First-principles data

[r2SCAN meta-GGA] m-hafnium oxide, Cu_Hf center, N↑ − N↓ equivalent to 1 μB at q = -2 and 0 μB at q = -3 (remark: such values missed their lab check): relaxation energy (charge -2, from the geometry of charge -3) = 1.05 eV, Huang Rhys factor (charge -2, from the geometry of charge -3) = 26, effective phonon energy (charge -2, along the -2/-3 configuration coordinate) = 33 meV, relaxation energy (charge -3, from the geometry of charge -2) = 0.94 eV, Huang Rhys factor (charge -3, from the geometry of charge -2) = 26, effective phonon energy (charge -3, along the -2/-3 configuration coordinate) = 29 meV